Simulation summary

BaRuIrO6 [No. 149]
functional: HSE06
computed electronic band gap: 1.77 eV

Co2PS3 [P21]
functional: HSE06
computed electronic band gap: 0.07 eV

CrP2O7 [No. 14]
functional: HSE06
computed electronic band gap: 2.15 eV

CaScPdPt [F-43m]
functional: r²SCAN
computed electronic band gap: 0.00 eV

Ca2N [Fd-3m]
functional: HSE06
computed electronic band gap: 0.00 eV

BiSbTe2S [No. 160]
functional: GW (G₀W₀@r²SCAN)
computed electronic band gap: 0.68 eV

BiCuNpO6 [P-31c]
functional: HSE06
computed electronic band gap: 1.56 eV

Cu2Cr3SbS8 [No. 166]
functional: HSE06
computed electronic band gap: 0.26 eV